Computed values

formula, symmetry, system, functional, remark, surface energy per unit area [J/m²]
tetragonal Ca2Ga7Ge, P-4m2, (112) facet, r²SCAN, -, 0.58
monoclinic Fe3Co7, C2/m, (510) facet, r²SCAN, -, 2.52
Na13Pb2, P-1, (111) surface, r²SCAN, perhaps lowered by a distortion, 0.30
triclinic BaGaSi5O2N7, P1, (001) facet, r²SCAN, -, 1.69
CuFeO3, R-3, (11-23) surface, r²SCAN, -, 1.08
monoclinic potassium hexabromotellurate, -, (10-2) facet, r²SCAN+rVV10, -, 0.15
tetragonal BiCu3Se4, I-42m, (111) facet, r²SCAN, -, 0.32
cubic Fe2TcAl, Fm-3m, (311) facet, r²SCAN, -, 2.51
BaGdZn2Ge2, P63/mmc, (10-12) surface, r²SCAN, -, 1.04
tetragonal niobium phosphide (NbP), I41md, (103) facet, r²SCAN, -, 2.30
orthorhombic BaCaSi, Pnma, (001) facet, r²SCAN, -, 0.62
orthorhombic LaMg2Ni, Cmcm, "(112) facet, no spin", r²SCAN+rVV10, perhaps lowered by a distortion, 1.04